Formula & Space group & Case & Theory & Remark & Result \\
\hline
wurtzite gallium(III) nitride & P63mc, #186 & missing nitrogen atom adjacent to silicon replacing gallium, total magnetization (μB): 1 for q = +3, 0 for q = +2, metastable minimum for q = +3 & r2SCAN & one charge is never the lowest (negative U); the pair isn't bound at some charges; one charge would lose its carrier to a band & generalized coordinate change ΔQ, charge states +3/+2 2.92 amu^½ Å; largest single-atom relaxation between charge states +3 and +2 0.21 angstrom \\
alpha-aluminium oxide & R-3c, #167 & bromine replacing oxygen, spin-polarized, total moment 1 μB at charge state 0 and 0 μB at charge state -1 & HSE06 & one charge is never the lowest (negative U) & generalized coordinate change ΔQ, charge states 0/-1 1.90 amu^½ Å; largest single-atom relaxation between charge states 0 and -1 0.20 angstrom \\
baddeleyite-type hafnium dioxide & - & interstitial tantalum, spin-polarized, total moment 1 μB at charge state +2 and 0 μB at charge state +1 & HISS & - & generalized coordinate change ΔQ, charge states +2/+1 2.49 amu^½ Å; largest single-atom relaxation between charge states +2 and +1 0.12 angstrom \\
β-trisilicon tetranitride & - & missing nitrogen atom, on N bonded to 3 Si at 1.74 Å on average, magnetization 1 μB per cell at charge 0 and 0 μB per cell at charge -1, not the lowest-energy form at charge 0 & r2SCAN & - & generalized coordinate change ΔQ, charge states 0/-1 1.64 amu^½ Å; largest single-atom relaxation between charge states 0 and -1 0.23 angstrom \\
InGaZnO4 & P2/m & N on O's site next to a vacancy of O, with its cations ordered, on the O site with 2 Ga + 2 Zn neighbours at a mean 2.03 Å and the O site with 3 In + 1 Zn neighbours at a mean 2.12 Å, net spin 0 μB at charge +3 and 1 μB at charge +2 & HISS & one charge is never the lowest (negative U); the pair isn't bound at some charges & generalized coordinate change ΔQ, charge states +3/+2 9.84 amu^½ Å; largest single-atom relaxation between charge states +3 and +2 1.71 angstrom \\
4H-carborundum & - & missing carbon atom adjacent to magnesium replacing silicon, hexagonal C site plus cubic (k) Si site, M(q = 0) = 0 μ_B, M(q = -1) = 1 μ_B & HISS & - & generalized coordinate change ΔQ, charge states 0/-1 1.45 amu^½ Å; largest single-atom relaxation between charge states 0 and -1 0.15 angstrom \\
alpha-quartz silicon dioxide & - & platinum replacing silicon, total magnetization (μB): 1 for q = -1, 0 for q = -2, metastable minimum for q = -2 & HISS & - & generalized coordinate change ΔQ, charge states -1/-2 2.87 amu^½ Å; largest single-atom relaxation between charge states -1 and -2 0.28 angstrom \\
elemental silicon-I & - & interstitial nitrogen adjacent to antimony on a lattice site, spin-polarized, total moment 1 μB at charge state +1 and 0 μB at charge state 0 & HSE06 & - & generalized coordinate change ΔQ, charge states +1/0 4.99 amu^½ Å; largest single-atom relaxation between charge states +1 and 0 0.32 angstrom \\
β-gallia & C2/m, #12 & nitrogen replacing oxygen, on O bonded to 4 Ga at 2.01 Å on average, magnetization 1 μB per cell at charge 0 and 0 μB per cell at charge -1, not the lowest-energy form at charge 0 & HSE06 & - & generalized coordinate change ΔQ, charge states 0/-1 3.06 amu^½ Å; largest single-atom relaxation between charge states 0 and -1 0.23 angstrom \\
zinc-blende SiGe & - & missing germanium atom adjacent to boron replacing silicon, chemically ordered alloy, total spin moment of 0 μ_B in the -1 charge state and 1 μ_B in the -2 charge state & DD-r²SCAN & the same atoms are lower as another defect; the spin is unsure; the pair isn't bound at some charges & generalized coordinate change ΔQ, charge states -1/-2 4.85 amu^½ Å; largest single-atom relaxation between charge states -1 and -2 0.45 angstrom \\
diamond-cubic germanium & Fd-3m, #227 & interstitial manganese, spin-polarized, total moment 5 μB at charge state +2 and 4 μB at charge state +1 & r2SCAN & - & generalized coordinate change ΔQ, charge states +2/+1 1.66 amu^½ Å; largest single-atom relaxation between charge states +2 and +1 0.08 angstrom \\